{"compound": "ZrTi3O8", "space_group": "P1, no. 1", "system": "-0.5% biaxial strain in the (001) plane", "method": "PBE", "strain energy Es [meV/atom]": 0.459, "mean in-plane stress (negative in compression) [GPa]": -1.018}
{"compound": "MoSSe", "system": "free-standing 2D crystal, -3% biaxial strain in its plane", "method": "Stillinger-Weber (force field)", "strain energy Es [meV/atom]": 23.90, "mean normal membrane stress (tension positive) [N/m]": -4.578}
{"compound": "Ta2O5", "space_group": "Pmmn, no. 59", "system": "+1.5% biaxial strain in the (001) plane", "method": "PBE", "remark": "doubtful: it includes the strain energy of another functional's geometry", "strain energy Es [meV/atom]": -12.37}
{"compound": "BN", "space_group": "Fmm2, no. 42", "system": "-2.4% uniaxial strain along [100]", "method": "GFN1-xTB (tight binding)", "strain energy Es [meV/atom]": 13.32, "tension-positive uniaxial stress [GPa]": -19.34}
{"compound": "HfTa2ZrSi4", "space_group": "Pmm2", "system": "+1% biaxial strain in the (001) plane", "method": "SevenNet-l3i5 (machine-learned potential)", "remark": "doubtful: it relaxed to a cell whose proportions differ from the given one's by over 8%", "strain energy Es [meV/atom]": 1.753, "mean in-plane stress (negative in compression) [GPa]": 1.577}
{"compound": "marcasite-type RuAs2", "space_group": "Pnnm, no. 58", "system": "-0.75% uniaxial strain along [010]", "method": "r2SCAN", "strain energy Es [meV/atom]": 1.103, "tension-positive uniaxial stress [GPa]": -2.804}
{"compound": "Ti5Pt5Ge3Si2", "space_group": "R3m, no. 160", "system": "+2.4% biaxial strain in the (0001) plane, other dimensions held", "method": "SevenNet-0 (machine-learned potential)", "strain energy Es [meV/atom]": 18.25, "mean in-plane stress (negative in compression) [GPa]": 6.539}
{"compound": "Pb2TiSnO6", "space_group": "Pmm2, no. 25", "system": "+1.2% biaxial strain in the (001) plane", "method": "SevenNet-0 (machine-learned potential)", "strain energy Es [meV/atom]": 2.224, "mean in-plane stress (negative in compression) [GPa]": 2.236}
{"compound": "BiInSe3", "system": "free-standing 2D crystal, +3.6% uniaxial strain in its plane, at right angles to a shortest lattice vector", "method": "PBE", "strain energy Es [meV/atom]": 6.565, "uniaxial stress as force per unit width (positive for tension) [N/m]": 1.978}
{"compound": "Ga3AsSb2", "space_group": "Imm2, no. 44", "system": "-0.8% uniaxial strain along [100]", "method": "PBE", "strain energy Es [meV/atom]": 0.463, "tension-positive uniaxial stress [GPa]": -0.672}
{"compound": "MnFePtCo5", "space_group": "Pmmm", "system": "-2% uniaxial strain along [010]", "method": "MACE-MPA-0 (machine-learned potential)", "strain energy Es [meV/atom]": 4.212, "tension-positive uniaxial stress [GPa]": -5.766}
{"compound": "alpha-TiNBr", "space_group": "Pmmn, no. 59", "system": "-1.5% uniaxial strain along [001]", "method": "vdW-DF-C09", "strain energy Es [meV/atom]": 0.595, "tension-positive uniaxial stress [GPa]": -0.738}
{"compound": "SrBiO2I", "space_group": "Cmcm", "system": "-0.5% biaxial strain in the (010) plane", "method": "SevenNet-0 (machine-learned potential)", "strain energy Es [meV/atom]": 0.367, "mean in-plane stress (negative in compression) [GPa]": -0.490}
{"compound": "MoS2", "system": "free-standing 2D crystal, -1% biaxial strain in its plane", "method": "GFN1-xTB (tight binding)", "strain energy Es [meV/atom]": 2.176, "mean normal membrane stress (tension positive) [N/m]": -1.101}
{"compound": "Ti4Nb3Al9", "space_group": "P4/mmm, no. 123", "system": "-2% biaxial strain in the (001) plane", "method": "revTPSS", "remark": "doubtful", "strain energy Es [meV/atom]": 10.23}
{"compound": "Hg4ZnSe5", "space_group": "R3m, no. 160", "system": "+1% uniaxial strain along [0001]", "method": "PBEsol", "strain energy Es [meV/atom]": 0.539, "tension-positive uniaxial stress [GPa]": 0.646}
{"compound": "GeSiC2", "space_group": "P3m1, no. 156", "system": "+2% biaxial strain in the (0001) plane, other dimensions held", "method": "PBE", "strain energy Es [meV/atom]": 14.02, "mean in-plane stress (negative in compression) [GPa]": 9.576}
{"compound": "HfZr3CN3", "space_group": "R3m, no. 160", "system": "+0.5% uniaxial strain along [1-100]", "method": "PET-OMat-S (machine-learned potential)", "strain energy Es [meV/atom]": 0.300, "tension-positive uniaxial stress [GPa]": 1.617}
{"compound": "Ba2YTaO6", "space_group": "Fm-3m", "system": "+2% uniaxial strain along [110], other dimensions held", "method": "PET-OMat-S (machine-learned potential)", "strain energy Es [meV/atom]": 4.443, "tension-positive uniaxial stress [GPa]": 4.503}
{"compound": "Ta2NbN3", "space_group": "P-6, no. 174", "system": "+0.5% biaxial strain in the (10-10) plane", "method": "PET-OMAD-S (machine-learned potential)", "strain energy Es [meV/atom]": 0.895, "mean in-plane stress (negative in compression) [GPa]": 2.637}
{"compound": "LuPtSn", "space_group": "P-62m, no. 189", "system": "+1% biaxial strain in the (0001) plane", "method": "PET-MAD-S 1.6 (machine-learned potential)", "strain energy Es [meV/atom]": 1.782, "mean in-plane stress (negative in compression) [GPa]": 1.376}
{"compound": "FeCoPdCu", "space_group": "Pmmm, no. 47", "system": "+3% biaxial strain in the (001) plane", "method": "EAM (force field)", "remark": "doubtful: it relaxed to a cell whose proportions differ from the given one's by over 8%", "strain energy Es [meV/atom]": 5.565, "mean in-plane stress (negative in compression) [GPa]": 1.972}
{"compound": "B2NP", "space_group": "P3m1", "system": "-1% uniaxial strain along [1-100]", "method": "GFN1-xTB (tight binding)", "strain energy Es [meV/atom]": 1.186, "tension-positive uniaxial stress [GPa]": -4.296}
{"compound": "RhCo6Ni5", "space_group": "P3m1, no. 156", "system": "+0.8% uniaxial strain along [0001]", "method": "MACE-MPA-0 (machine-learned potential)", "strain energy Es [meV/atom]": 0.704, "tension-positive uniaxial stress [GPa]": 2.480}
{"compound": "perovskite-type RbNbO3", "space_group": "Amm2", "system": "-3% biaxial strain in the (001) plane", "method": "PBE", "strain energy Es [meV/atom]": 21.65, "mean in-plane stress (negative in compression) [GPa]": -8.076}
{"compound": "Al3NP2", "space_group": "P3m1, no. 156", "system": "-3% biaxial strain in the (0001) plane", "method": "PBE", "strain energy Es [meV/atom]": 19.95, "mean in-plane stress (negative in compression) [GPa]": -6.439}
{"compound": "Ti3NbCo8", "space_group": "R3m, no. 160", "system": "+3% biaxial strain in the (11-20) plane", "method": "MACE-MPA-0 (machine-learned potential)", "strain energy Es [meV/atom]": 18.98, "mean in-plane stress (negative in compression) [GPa]": 7.779}
{"compound": "NiZnSn2", "space_group": "P-3m1, no. 164", "system": "-3% biaxial strain in the (0001) plane", "method": "PBEsol", "remark": "doubtful", "strain energy Es [meV/atom]": 19.81}
{"compound": "Zn3Ga", "space_group": "Immm, no. 71", "system": "+2% biaxial strain in the (001) plane", "method": "PBE", "remark": "doubtful", "strain energy Es [meV/atom]": 3.778}
{"compound": "RuNiAl2", "space_group": "P4/mmm, no. 123", "system": "+1.5% biaxial strain in the (001) plane", "method": "PET-OMat-S (machine-learned potential)", "strain energy Es [meV/atom]": 5.445, "mean in-plane stress (negative in compression) [GPa]": 4.500}
{"compound": "NiFe", "space_group": "R-3m", "system": "+1% biaxial strain in the (0001) plane", "method": "PET-OMat-S (machine-learned potential)", "strain energy Es [meV/atom]": 2.322, "mean in-plane stress (negative in compression) [GPa]": 3.243}
{"compound": "kochkarite (PbBi4Te7)", "system": "+0.75% biaxial strain in the (0001) plane", "method": "GFN1-xTB (tight binding)", "strain energy Es [meV/atom]": 0.525, "mean in-plane stress (negative in compression) [GPa]": 0.366}